{"compound": "C12H9I2N3Pb", "space_group": "Cc", "system": "(20-1) surface, ending in H over H and C2I, from the bulk band edges", "method": "HSE06", "ionization potential (IP) [eV]": 5.68}
{"compound": "Ba2MgAl2As4 (barium magnesium aluminum arsenide)", "space_group": "C2/m", "system": "(100) surface, terminated by As over Al, from the bulk band edges", "method": "HSE06", "ionization potential (IP) [eV]": 4.39}
{"compound": "BaGa4O7 (barium gallium oxide)", "space_group": "P63/m", "system": "(10-11) surface, terminated by a half layer of O over Ba (out of BaO2), 2 O (out of BaO2), Ga, Ga, O, a half layer of O and Ga, from the bulk band edges", "method": "r2SCAN", "ionization potential (IP) [eV]": 6.86}
{"compound": "Mg2Te3O8", "space_group": "C2/c", "system": "(100) surface, terminated by O over Te, from the bulk band edges", "method": "r2SCAN", "ionization potential (IP) [eV]": 6.18}
{"compound": "CaAsO3", "space_group": "P-1", "system": "(001) surface, terminated by AsO2 over As, from the bulk band edges", "method": "r2SCAN", "ionization potential (IP) [eV]": 7.01}
{"compound": "CsGaTe2 (cesium gallium telluride)", "space_group": "C2/c", "system": "(110) surface, terminated by GaTe2 over CsTe, from the bulk band edges", "method": "r2SCAN+rVV10", "ionization potential (IP) [eV]": 4.71}
{"compound": "Ba3Sb2O6", "space_group": "P-1", "system": "(011) surface, terminated by Sb over Ba, from the bulk band edges", "method": "HSE06", "ionization potential (IP) [eV]": 4.68}
{"compound": "SrCu2(BO3)2", "space_group": "I4/mcm", "system": "(112) surface, terminated by O (out of 3 O) over B, 2 O, Cu, 2 O (out of 3 O) and Sr2Cu2B2O2, from the bulk band edges", "method": "r2SCAN", "ionization potential (IP) [eV]": 5.61}